DFT results

Within DFT-r2SCAN, an O atom (bonded to 2 Ga and 1 Zn; 3.13 Å from the defect) at an O vacancy holding one H (charge +1; as H on metal; the missing O was bonded to 1 Ga and 2 Zn; nearest metals Zn at 1.8 Å, Zn at 2.6 Å, Ga at 3.5 Å, Zn at 3.6 Å and Zn at 3.6 Å) in amorphous InGaZnO4 (remark: such values missed their lab check; a learned potential made the glass; includes a lasting rearrangement of the glass; the sign means little, as η is near 1) is found to have a ¹⁷O quadrupole coupling C_Q (eQV_zz/h) of 4.28 MHz and a quadrupole asymmetry parameter η of 0.90. Within LAK on r2SCAN geometries, an O atom (bonded to 1 In, 1 Ga and 1 Zn at 1.85 to 2.08 Å) (the higher in coupling of 2 such) in amorphous In-Ga-Zn oxide (In:Ga:Zn = 3:1:2) (defect-free, quenched sample 6) (remark: such values missed their lab check; a learned potential made the glass) is found to have a ¹⁷O quadrupole coupling C_Q (eQV_zz/h) of 4.78 MHz. An O atom (bonded to 2 In and 2 Ga; 3.97 Å from the defect) at interstitial H (charge +1; as a hydroxyl; nearest metals Ga at 2.4 Å, In at 2.5 Å, Zn at 2.8 Å, Ga at 2.9 Å and In at 3.4 Å) in amorphous phase of In-Ga-Zn-O with 2:2:1 cation stoichiometry was studied in DFT-r2SCAN (remark: such values missed their lab check; a learned potential made the glass), where its ¹⁷O quadrupole coupling C_Q (eQV_zz/h) equals -1.37 MHz and its quadrupole asymmetry parameter η equals 0.06. An O atom (bonded to 2 Ga and 1 Zn; 3.56 Å from the defect) at an O vacancy holding one H (charge -1; as H on metal; the missing O was bonded to 3 Ga; nearest metals Ga at 1.4 Å, Ga at 1.6 Å, Ga at 2.2 Å, Ga at 3.4 Å and Zn at 3.4 Å) in amorphous GaZnO_x (Ga/Zn = 2/1) was studied in HSE06 on r2SCAN geometries (remark: such values missed their lab check; a learned potential made the glass; metals trap two of the electrons, and in HSE06 such forms are almost never as stable as charge +1), where its ¹⁷O quadrupole coupling C_Q (eQV_zz/h) equals 5.10 MHz. Within LAK on r2SCAN geometries, an O atom (of a hydroxyl; neighbours Zn at 2.00 Å (which has 3 O), Zn at 2.02 Å (5 O), In at 2.16 Å (6 O); H at 1.010 Å; 1.01 Å from the defect) at interstitial H (charge -1; as a hydroxyl; nearest metals Zn at 2.3 Å, Zn at 2.4 Å, In at 2.7 Å, Zn at 2.7 Å and Zn at 2.8 Å) in amorphous InZnO_x (In/Zn = 1/3) (remark: such values missed their lab check; a learned potential made the glass; it may ionize in a larger cell; metals trap two of the electrons, and in HSE06 such forms are almost never as stable as charge +1) is found to have a ¹⁷O quadrupole coupling C_Q (eQV_zz/h) of -4.06 MHz and a quadrupole asymmetry parameter η of 0.54. Within LAK on r2SCAN geometries, an O atom (bonded to 1 In and 2 Ga; 2.84 Å from the defect) at interstitial H (charge -1; as H on metal; nearest metals In at 1.8 Å, Ga at 2.3 Å, Ga at 2.9 Å, In at 3.0 Å and Ga at 3.2 Å) in amorphous InGaO_x (In/Ga = 1/1) (remark: such values missed their lab check; a learned potential made the glass; usually not the lowest form at this charge) is found to have a ¹⁷O quadrupole coupling C_Q (eQV_zz/h) of 4.76 MHz. Within DFT-r2SCAN, an O atom (bonded to 1 In, 2 Ga and 1 Zn; to 2 Ga and 1 Zn without the defect; 3.04 Å from the defect) at an O vacancy (charge 0; the missing O was bonded to 2 In and 2 Zn; nearest metals Zn at 1.7 Å, In at 2.2 Å, In at 2.6 Å, Zn at 3.0 Å and Ga at 3.1 Å) in amorphous phase of In-Ga-Zn-O with 1:1:2 cation stoichiometry (remark: such values missed their lab check; a learned potential made the glass) is found to have a ¹⁷O quadrupole coupling C_Q (eQV_zz/h) of 3.52 MHz and a quadrupole asymmetry parameter η of 0.58. An O atom (bonded to 3 In; 3.82 Å from the defect) at interstitial H (charge -1; as H on metal; nearest metals Ga at 1.6 Å, Zn at 2.4 Å, In at 2.7 Å, In at 3.3 Å and In at 3.3 Å) in amorphous phase of In-Ga-Zn-O with 2:1:1 cation stoichiometry was studied in LAK on r2SCAN geometries (remark: such values missed their lab check; a learned potential made the glass; usually not the lowest form at this charge), where its ¹⁷O quadrupole coupling C_Q (eQV_zz/h) equals 4.09 MHz. Within LAK on r2SCAN geometries, an O atom (bonded to 4 Zn; 3.56 Å from the defect) at an O vacancy holding two H (charge +2; as one H on metal and a hydroxyl; the missing O was bonded to 1 Ga and 3 Zn; nearest metals Ga at 1.7 Å, Zn at 2.0 Å, Zn at 2.1 Å, Zn at 2.4 Å and Ga at 3.3 Å) in amorphous phase of In-Ga-Zn-O with 1:3:6 cation stoichiometry (remark: such values missed their lab check; a learned potential made the glass; includes a lasting rearrangement of the glass) is found to have a ¹⁷O quadrupole coupling C_Q (eQV_zz/h) of 1.73 MHz. An O atom (bonded to 1 In, 1 Ga and 1 Zn; 2.87 Å from the defect) at an O vacancy (charge +2; the missing O was bonded to 1 In, 1 Ga and 2 Zn; nearest metals In at 2.4 Å, Zn at 2.5 Å, Zn at 2.8 Å, Ga at 3.0 Å and Ga at 3.3 Å) in amorphous In-Ga-Zn oxide (In:Ga:Zn = 1:3:2) was studied in LAK on r2SCAN geometries (remark: such values missed their lab check; a learned potential made the glass), where its ¹⁷O quadrupole coupling C_Q (eQV_zz/h) equals 4.54 MHz. Within HSE06 on r2SCAN geometries, an O atom (bonded to 1 In and 3 Zn; 3.22 Å from the defect) at an O vacancy holding two H (charge +2; as one H on metal and a hydroxyl; the missing O was bonded to 4 In; nearest metals In at 1.9 Å, In at 2.2 Å, In at 2.3 Å, In at 2.3 Å and Zn at 3.5 Å) in amorphous InZnO_x (In/Zn = 1/1) (remark: such values missed their lab check; a learned potential made the glass) is found to have a ¹⁷O quadrupole coupling C_Q (eQV_zz/h) of 2.23 MHz. Within HSE06 on r2SCAN geometries, an O atom (bonded to 1 Ga and 2 Zn at 1.81 to 2.03 Å) in amorphous In-Ga-Zn oxide (In:Ga:Zn = 1:1:4) (defect-free, quenched sample 1) (remark: such values missed their lab check; a learned potential made the glass) is found to have a ¹⁷O quadrupole coupling C_Q (eQV_zz/h) of 4.03 MHz.